Calculated properties

HSE06 (relaxed in HSE06) gives amorphous indium gallium zinc oxide (In:Ga:Zn = 10:1:1 in atomic ratio) with interstitial hydrogen (mean over samples) (remark: a learned potential made the glass; the activation energy is too high, to judge by measurements) a long-range migration barrier from the deepest site (charge +1) of 1.51 eV.

HSE06 (relaxed in HSE06) gives an O vacancy in amorphous InGaZnO4 (cooled at 3 K/ps) (168-atom sample no. 8) (remark: a learned potential made the glass; not checked against measurements; corrected for the glass's own relaxation) a long-range migration barrier from the deepest site (charge +2) of 1.77 eV.